| Crystal | Symmetry | System | Method | Remark | Result |
|---|---|---|---|---|---|
| HfNbS4 | P-3m1 | Nb-site vanadium, 1/4 substitution | PBE+D3(BJ) | - | ΔE_sub 0.7 eV |
| Ni3Pd | Pmmn | (100) surface plane, 4.2 Å thick film | SevenNet-l3i5 (machine-learned potential) | - | surface energy γ 1.4 J/m² |
| Se | P3121 | neutral Se vacancy, 27-atom cell | PBE+D3(BJ) | doubtful: the moment doesn't fit the electron count, so bands are partly filled on this k-mesh | total spin magnetic moment of the cell 0.523 μB; maximum atom-resolved spin moment 0.071 μB |
| Ti2ZrCN2 | P3m1 | (11-20) surface plane, 6.2 Å thick film | DFT (LDA) | - | D(E) averaged from about 0.2 eV below to about 0.2 eV above E_F 0.464 states/eV per atom |
| ordered MoSi0.5Ge0.5 | P21 | - | DFT-PBEsol | - | D(E) averaged from about 0.2 eV below to about 0.2 eV above E_F 0.674 states/eV per atom |
| Y2TaNbO8 | Immm | - | DFT-PBE | - | volumetric mass density 5.967 g/cm^3; mean nearest-neighbour distance 2.031 angstrom; unit cell dimension a 6.476 angstrom; unit cell dimension b 6.942 angstrom; unit-cell parameter c 7.177 angstrom; average bond length from Ta to its 6 closest atoms 2.027 angstrom |
| ordered Cd0.5Zn0.5Cl2 | C2/m | 2D form, 2L | PBE+D3(BJ) | - | energy of cleavage 0.2 J/m² |
| SnPtSSe3 | P3m1 | P substituting for Se (site 1 of 3), 1 in 12 | PBE+D3(BJ) | - | ΔE_sub 0.5 eV |
| Ti4Fe5CoGa2 | Amm2 | - | DFT-r2SCAN | doubtful | total magnetic moment per atom 0.6 μ_B/atom |
| TiCoSi | P31m | neutral Si vacancy (next to 3 Co and 6 Ti), 27-atom cell, from the pure elements | SCAN | doubtful: it includes the strain energy of another functional's geometry | formation energy E_f 3.5 eV |
| TiMnZnPb | Pmm2 | - | DFT-PBEsol | - | unit cell dimension a 2.953 angstrom; unit cell dimension b 3.906 angstrom; unit-cell parameter c 5.856 angstrom; volumetric mass density 9.227 g/cm^3; mean nearest-neighbour distance 2.653 angstrom; separation of the closest pair of atoms 2.531 angstrom |
| Ba4Zr2HfTiO12 | I4mm | - | DFT-r2SCAN | - | theoretical E_g 3.1 eV |